First-principles data

DFT-PBE gives orthorhombic IrSi (shear strain of +2.25% between the [100] and [010] directions) a mean distance to the nearest neighbour of 2.415 Å, a shortest distance from Ir to its first shell of neighbours of 2.415 Å and a longest distance from Ir to its first shell of neighbours of 2.601 Å.
DFT-PBEsol gives Co₂FeNi in Pmm2, orthorhombic (lattice fixed to that of FeCo₂Pd) a mean distance to the nearest neighbour of 2.528 Å and a mean distance from the Ni site to its 12 nearest neighbours of 2.556 Å.
DFT-PBEsol gives ordered CoGe₀.₂₅Si₀.₇₅ in R3, rhombohedral (shear strain of +2.25% between the [0001] and [11-20] directions) a mean distance to the nearest neighbour of 2.304 Å, a shortest distance from Co to its first shell of neighbours of 2.283 Å and a longest distance from Co to its first shell of neighbours of 2.786 Å.
DFT-PBE gives Al₆Cu₃Mn₂Re in C2/m, monoclinic (+4.5% axial strain along [001] at fixed cross-section) a mean distance to the nearest neighbour of 2.595 Å, a shortest distance from Mn to its first shell of neighbours of 2.593 Å and a longest distance from Mn to its first shell of neighbours of 3.400 Å.